Simulation summary

The reaction Ga(C2H5)3(g) → Ga(C2H5)2* + C2H5* (dissociative adsorption; Ga(C2H5)2 goes to the As atom and C2H5 to the In atom) at a threefold atom at the trench's edge and the dimer atom that it bears (bare In and bare As) on clean InAs(001)-β2(2×4) (surface supercell of 2.96 nm²) was studied in HSE06-D3(BJ)//r2SCAN+rVV10 (remark: not checked against measurements), where its E_ads before reaction (negative = bound) equals -1.19 eV and its product energy referenced to the separated reactants equals -1.65 eV.
Within HSE06 ΔSCF on r2SCAN+rVV10 geometries, an N atom (in C4H12N2Sb; bonded to 2 C and Sb; one of 2 alike) of the adsorbed product of the step Si-H* + Sb(NMe2)3 → Si-Sb(NMe2)2* + HNMe2 on (2×1)-reconstructed Si(100) surface with each dimer atom capped by one H (adsorbate coverage of 0.85 per nm²) (remark: its lab check passed, but had no case like this; the product may have lower forms; less sure, as electrons probably drifted into a level that the hole pulls down) is found to have an EB(N 1s) (adsorbate-free surface E_vac = 0, calibrated to one experimental line) of 402.43 eV.
the reaction Sc(CH3)Cp2* + H* → ScCp2* + CH4* on Al/Sc-terminated Al3Sc(111) was studied in harmonic transition-state theory on RPBE//rev-vdW-DF2 (remark: an adsorbate's ring lies on the surface, and has nearly left its metal; the barrier may be far too high, as the path may not begin at the reactant's lowest pose), where its log10 of the forward rate constant in s⁻¹ at 200 °C, per site at unit coverages equals 4.8, its log10 of the forward rate constant in s⁻¹ at 300 °C, per site at unit coverages equals 6.5 and its log10 of the forward rate constant in s⁻¹ at 400 °C, per site at unit coverages equals 7.6.
An N atom (in C2H6N; bonded to 2 C, and to C of the surface) of reacted SiMe3(NMe2) (split into C3H9Si (on O) and C3H9N (with CH3 from the slab, with no bond to the surface)) on α-cristobalite SiO2(101) with 4.9 OCH3 per nm² (coverage 0.61 per nm²) was studied in r2SCAN ΔSCF on r2SCAN+rVV10 geometries (remark: not checked against measurements; other products may be lower), where its shift in nitrogen 1s binding energy from its value for N bonded to 2 C and one Si in N,N-dimethyltrimethylsilylamine vapour equals 0.16 eV, its N 1s core-level shift in the initial-state approximation, referenced to N bonded to 2 C and Si in gaseous Me3SiNMe2 equals 0.52 eV and its final-state contribution to the N 1s core-level shift relative to N bonded to 2 C and Si in gas-phase SiMe3(NMe2) equals -0.36 eV.
Bi on Ge's site next to Sn on Ge's site in diamond-cubic Ge (space group Fd-3m) (at the measured lattice, charge +1, atom: Ge with 3 Ge at 2.43 to 2.44 Å and 1 Bi at 2.67 Å, 2.7 Å from the defect) was studied in HSE06 ΔSCF on r2SCAN geometries (remark: such values missed their lab check; one k-point can split like atoms by about 0.3 eV), where its Ge 2p core-level shift relative to the perfect crystal equals 0.37 eV.
A Zn atom (bonded to 5 O; 2.13 Å from the defect) at an O vacancy (charge +2; the missing O was bonded to 3 In and 1 Zn; nearest metals Zn at 2.1 Å, In at 2.4 Å, In at 2.5 Å, In at 2.6 Å and In at 3.1 Å) in indium zinc oxide (amorphous, 5 In per 1 Zn) was studied in r2SCAN (remark: not checked against measurements; a learned potential made the glass; without the cell's charged background, about 0.2 eV higher per unit of positive charge; with the core hole its sign may differ), where its initial-state zinc 1s core-electron binding energy minus its mean value in the film without defects equals 0.03 eV and its Zn 1s binding energy shift without final-state effects, relative to the same atom in the absence of the defect equals 0.00 eV.
Within harmonic transition-state theory on r2SCAN+rVV10//rev-vdW-DF2, the reaction Ir(C2H4)2(Cp)* → Ir(C2H4)(Cp)* + C2H4* on Ir(211) precovered with 5.5 H per nm² (A = 1.82 nm²) (remark: the same calculation in rev-vdW-DF2 missed its lab check on clean surfaces' barriers; an adsorbate's ring lies on the surface, and has nearly left its metal; may be too fast, as any rise to the separated fragments isn't counted) is found to have a log10 k_fwd (s⁻¹) at 200 °C of 8.9, a log10 k_fwd (s⁻¹) at 300 °C of 9.7 and a log10 k_fwd (s⁻¹) at 400 °C of 10.2.
near-interface N_O in an a-HfO2/a-InGa3Zn2O8 stack (z = 1.9 Å into a-HfO2 (z = 0 at interface 1), bonding neighbors: 3 Hf, 1 Zn) was studied in TASK (remark: one site in one model; includes a wider rearrangement of the stack; not converged with the cell's size; the same calculation in HSE06 missed its lab check), where its thermodynamic charge-state transition energy (+5/+4) measured from the valence band top of amorphous InGa3Zn2O8 equals 1.27 eV and its thermodynamic charge-state transition energy (+4/-1) measured from the valence band top of amorphous InGa3Zn2O8 equals 1.88 eV.
Al on Sn's site next to Sb on Sn's site in rutile SnO2 (space group P42/mnm) (charge +1, spin 1/2, about C1 symmetry, nucleus: Sn with 6 O at 2.03 to 2.22 Å, 2.22 Å from the atom with the most spin, the lower in isotropic coupling's size of 2 such) was studied in DD-PBE0 on HSE06 geometries (remark: the isotropic part lacks core polarization), where its isotropic ¹¹⁹Sn hyperfine coupling constant A_iso equals 108 MHz and its anisotropic ¹¹⁹Sn hyperfine coupling constant b (A∥ = a + 2b) equals 6.21 MHz.
A scandium-on-tantalum substitution in tantalum carbide (Ta2C) (space group P-3m1, #164) was studied in PBEsol on r2SCAN geometries (remark: not checked against measurements), where its dissolution energy of Sc with elemental bulk Sc and Ta as reference states equals 0.60 eV.
An O atom (bonded to 3 In and 1 Ga at 2.11 to 2.26 Å) in amorphous In-Ga-Zn oxide (In:Ga:Zn = 2:3:1) (defect-free, quenched sample 6) was studied in LAK on r2SCAN geometries (remark: such values missed their lab check; a learned potential made the glass), where its ¹⁷O quadrupole coupling C_Q (eQV_zz/h) equals 2.69 MHz.
a free-standing (100) film of 6 cation layers cut from body-centred tetragonal (P42/mnm) AlN (indexed on a 5.3 × 5.3 × 3.1 Å cell, 2×1 cell, with 2 HF taken up on each face per 33 Å² cell) was studied in one-shot HSE06 on r2SCAN+rVV10 orbitals and geometries (remark: not checked against measurements; sensitive to the arrangement of H; the k-mesh can miss a band edge), where its energy from the valence band maximum to the vacuum level (average of both surfaces) equals 9.25 eV, its electron affinity averaged over both surfaces equals 3.77 eV and its theoretical electronic band gap (counting any surface states) equals 5.48 eV.
Within r2SCAN+rVV10, the etch step (*Ge)(*GeH)(*Si)SiH + Cl2(g) → (*Ge)(*GeH)SiHCl + *SiCl (Cl2 breaking the Si-Si back bond) on Si0.5Ge0.5(100)-2×1 with one H saturating the dangling bond of each dimer atom (initial d(Si–H) = 1.49 Å, d(Si–Si) = 2.36 Å, d(Si–Ge) = 2.40 and 2.45 Å at the reacting Si, 2.36 Å bond cleaved, 1.22 nm² supercell) (remark: one random arrangement of the alloy) is found to have a change in outward dipole moment per cell after the reaction step and removal of any gaseous product, relative to the surface before the step of -0.22 e Å.
Within r2SCAN+rVV10, a shorted parallel-plate capacitor made of (0001)-oriented WZ Al0.67Sc0.33N and (111)-oriented, titanium-terminated TiN electrodes (8 cation planes thick, ordered alloy with zigzag chains of the rarer cation, rock-salt TiN strained to fit the film, single domain, with Si in place of all the outermost cations at its top interface, polarized away from the top interface, at the interface that the polarization points away from) (remark: not checked against measurements; the electrode is strained by up to 5.6%; an interface reacted) is found to have an areal number density of film N to electrode Ti contacts of 32.6 per nm², a shortest N(film)–Ti(electrode) distance of 1.99 Å, a mean interfacial bond length between film N and electrode Ti of 2.12 Å, an areal number density of film Si to electrode Ti contacts of 21.7 per nm², a shortest Si(film)–Ti(electrode) distance of 2.61 Å and a mean interfacial bond length between film Si and electrode Ti of 2.86 Å.
H elimination from adsorbed CHOH to adsorbed COH on Si-terminated ZrSi2(021) (lattice axes c < a < b) was studied in harmonic transition-state theory on RPBE//rev-vdW-DF2, where its log10 k_fwd (s⁻¹) at 200 °C equals 3.6, its log10 k_fwd (s⁻¹) at 300 °C equals 5.2, its log10 k_fwd (s⁻¹) at 400 °C equals 6.4 and its common logarithm of the rate constant of the back reaction in s⁻¹ per site, at 300 °C and unit coverages equals 3.7.
Within RPBE//rev-vdW-DF2, the reaction Ru(hfac)2(CO)2* → Ru(hfac)2(CO)* + CO* on Ru(0001) precovered with 5.0 H per nm² (1.59 nm² cell, hfac: hexafluoroacetylacetonate) (remark: the search may have missed a lower arrangement of the layer; any barrier to entering the layer is left out; the top lies below the separated reactants or products) is found to have a transition-state energy referenced to the vapour-phase reactant of 0.85 eV.